We ran r2SCAN+rVV10 on rescaled PBEsol geometries on (0001) cleavage through a layer of substitutional Te on Co sites in cobalt (Co) (space group #194) (Te coverage 4.78 atoms nm⁻² or 1 per 4 primitive 1×1 cells, no net cell charge, cleavage through a 1.98 Å interlayer gap) (remark: not checked against measurements) and found that its energy per unit cross-sectional area to cleave into two relaxed surfaces is 2.59 J/m².
When (111) cleavage through a layer of substitutional Re on Cu sites in copper (Cu) (space group #225) (Re coverage 4.52 atoms nm⁻² or 1 per 4 primitive 1×1 cells, no net cell charge, cleavage through a 2.06 Å interlayer gap) is calculated with PBEsol on rescaled r2SCAN geometries (remark: not checked against measurements; may be of another magnetic state), the energy per unit cross-sectional area to cleave into two relaxed surfaces is 3.67 J/m².